With r²SCAN, we obtain for B4FeU in Pbam an energy given off in reacting with ice of 2.22 eV per molecule.

With r²SCAN, we obtain for InIr2Sc in Fm-3m a density of 13.68 g/cm³, a cohesive energy of 5.90 eV/atom and a states at Fermi level of 0.113 per eV per atom.

Calculations on Co2LuO6Tl in Pmc2_1 with r²SCAN yield an energy of formation of -1.79 eV/atom.

Calculations on BeGeLi2O4 in I-4 with HSE06 yield a calculated band gap of 6.56 eV.

Calculations on RaMnO2 in Cmce with r2SCAN+U yield a largest atomic moment of 3.86 μB, a magnetisation of 0.00 T and a lead of parallel spins over the best other order of -159 meV per magnetic atom.

Calculations on cobalt monoboride in I4_1/amd with r²SCAN yield a shear modulus of 162 GPa and a Young's modulus of 414 GPa.

With rev-vdW-DF2, we obtain for AgAuCl4 in I4/m a density of 5.14 g/cm³.

With r²SCAN, we obtain for GdOs2Ta in Fm-3m a density of 16.89 g/cm³, a cohesive energy of 7.17 eV/atom and a states at Fermi level of 0.154 per eV per atom.